With transition-state theory on ωB97M-V//r2SCAN+rVV10, we obtain for the reaction Mo(CO)6 → MoC6O6(NH2)* (in which the surface's Si-N bond parts, with what it took from the surface in brackets) at a full inhibitor layer of pivalic acid (bound by tBuCOOH + NH2* → C5H9O2* + NH3; 3.4 per nm²) on a-Si₃N₄ surface bearing 4.3 NH₂ groups and 4.3 NH groups per nm² (at a gas pressure of 10 Pa, in a 1.16 nm² simulation cell) (remark: not checked against measurements; from a constrained structure, not a true saddle; its edge-sharing tetrahedra may be unusually reactive; one patch of a glass that a learned potential made; the slab has a lower form; with estimated vibrations) a log10(k/s⁻¹) from the adsorbed state at 250 °C of -36.5.

Calculations on single W atom on freestanding 1T-SnS₂ monolayer with one S vacancy in the top S layer (adsorbed from above) with r2SCAN+rVV10 yield a total spin moment M_tot of 2 μ_B.

Calculations on the reaction B2H6(g) → BH3* + BH3(g) (dissociative adsorption; one BH3 stays on the C atom) at the two atoms of one dimer (bare Si and bare C) on otherwise H-covered Si(001)-2×1 (2.36 nm² cell) with HSE06-D3(BJ)//r2SCAN+rVV10 (remark: r2SCAN+rVV10 missed its lab check on barriers; the saddle covers only part of the step) yield a forward reaction barrier from the adsorbed state of 0.07 eV, an apparent barrier referenced to separated reactants of -0.26 eV and an energetic span δE, max(Ej − Ei) with state j after state i, desorption included of 0.64 eV.

Calculations on an O atom (bonded to 2 In and 1 Zn; 3.50 Å from the defect) at interstitial H (charge -1; as a hydroxyl; nearest metals In at 2.6 Å, Zn at 2.7 Å, In at 2.7 Å, Ga at 3.0 Å and Ga at 3.1 Å) in low-density a-InGaZnO₄ model with ρ = 4.75 g·cm⁻³ with DFT-r2SCAN (remark: not checked against measurements; a learned potential made the glass; metals trap two of the electrons, and in HSE06 such forms are almost never as stable as charge +1; without the cell's charged background, about 0.2 eV higher per unit of positive charge; with the core hole its sign may differ) yield an initial-state oxygen 1s core-electron binding energy minus its mean value in the film without defects of -0.16 eV and a change in the atom's initial-state O 1s binding energy on introducing the defect of 0.02 eV.

With RPBE//rev-vdW-DF2, we obtain for aluminum with 2 N(CH₃)₂ ligands on the Al/Rh-terminated RhAl(110) surface (remark: the same calculation in rev-vdW-DF2 missed its lab check) an energy of formation from Al(s), CH₄(g), NH₃(g) and H₂(g) of 3.12 eV.

Calculations on a C atom (bonded to O, and to 3 Rh of the surface) of intact adsorbed CO on adsorbate-free Rh (111) facet (coverage = 1.01/nm2) with PBEsol ΔSCF on r2SCAN+rVV10 geometries yield a C 1s BE (vs. EF, one-point calibration to experiment) of 285.38 eV.

With PBE0-D3(BJ)//ωB97X-D3(BJ), we obtain for the gas-phase dissociative ionization e⁻ + SiMe2(NiPr2) → SiMe2 + NiPr2⁺ (rearranged) + 2 e⁻ (remark: not checked against measurements) a 0 K thermochemical limit for the reaction of 8.01 eV.

Calculations on the gas-phase reaction ScCp2(NHtBu) → ScCp2 + NHtBu with a collision-limit estimate on ωB97M(2)//PBE0-D3(BJ) (remark: not checked against measurements) yield an upper bound on log10(k∞/s⁻¹) at 200 °C of -19.4, an upper bound on log10(k∞/s⁻¹) at 300 °C of -12.4 and an upper bound on log10(k∞/s⁻¹) at 400 °C of -7.5.

Calculations on a germanium vacancy close to the interface between SiO₂ and Si₀.₇₅Ge₀.₂₅(001) strained to the Si lattice constant (Si₀.₇₅Ge₀.₂₅ side of interface 1, d = 2.1 Å, NN = 1 Ge + 3 Si) with DFT-HSE06 (remark: one site in one model; shallow levels aren't counted; the defect moves or rebonds away from this site; includes a wider rearrangement of the stack) yield a q(EF = E_VBM), Si₀.₇₅Ge₀.₂₅ of 0.00 e and a q (EF at Si₀.₇₅Ge₀.₂₅ CBM) of -2 e.

Calculations on the dissociation of adsorbed AlH into adsorbed Al and H on Cu(111) with RPBE//rev-vdW-DF2 (remark: this method puts whole depositions too far uphill) yield a ΔE_rxn (species adsorbed separately) of 0.40 eV.

Calculations on a 4-layer stack of InSe in AbbA CaaC AccA CaaC stacking (sites lettered from the bottom, anions in capitals) with r2SCAN+rVV10 (remark: not checked against measurements) yield a valence band edge Ev relative to the upper vacuum level (at fractional position 0.11 along the line from Γ to K) of -5.740 eV, a fraction of the VBM state localized on layer 1 from the bottom of 16 %, a fraction of the VBM state localized on layer 2 from the bottom of 36 %, a fraction of the VBM state localized on layer 3 from the bottom of 34 %, a fraction of the VBM state localized on layer 4 from the bottom of 14 % and an E_CBM(Γ) − E_vac (top side) of -4.543 eV.

Calculations on the reaction RuCp2* + H* → Ru(Cp)* + CpH* on Ru(10-15) with optB88-vdW//rev-vdW-DF2 (remark: the same calculation in rev-vdW-DF2 missed its lab check; only an estimate, as no saddle converged) yield a reaction barrier referenced to the separately adsorbed reactants of 1.41 eV.

With r2SCAN+rVV10, we obtain for wurtzite GaN with Zn on 8.33% of the cation sites and Si on 8.33% of the cation sites ((0001) film at +2% biaxial strain, one quasi-random Ga40Zn4Si4N48 cell) a mass per unit volume of 5.768 g/cm3, an effective frequency of polar phonons polarised perpendicular to c of 517 cm-1 and an effective polar phonon frequency for E ∥ c of 511 cm-1.

With CCSD(T)//ωB97X-D3(BJ), we obtain for the gas-phase electron-impact dissociative ionization MoOF₄ + e⁻ → O⁺ + MoF₄ + 2e⁻ (remark: not checked against measurements; some of this molecule's thresholds have a large triples correction) a 0 K thermochemical limit for the reaction of 19.51 eV.

With LDA on r2SCAN+rVV10 geometries, we obtain for a free-standing (110) slab of monoclinic (P21/c) Hf₀.₅Zr₀.₅O₂ with 8 cation layers (Hf and Zr occupying alternate planes, -1.5% equibiaxial strain, adsorbate-free) (remark: not checked against measurements) a specific surface energy (mean of both faces, relative to the equally strained crystal) of 1.70 J/m2, a total energy minus that of the strain-free bulk P21/c structure of 491.5 meV per cation, an excess energy of the equally strained parent bulk over the zero-strain bulk monoclinic polymorph (P21/c) of -1.1 meV per cation and a magnitude of the vacuum-level offset between the two faces of 0.03 eV.

Calculations on a free-standing (011) slab of monoclinic (P21/c) ZrO₂ with 8 cation layers (adsorbate density 1 H₂O/38 Å² on each face) with r2SCAN+rVV10 (remark: not checked against measurements; sensitive to the arrangement of H; the k-mesh can miss a band edge) yield an IP (average of both sides) of 6.18 eV, an electron affinity referenced to the mean vacuum level of the two surfaces of 1.90 eV and a calculated bandgap (counting any surface states) of 4.28 eV.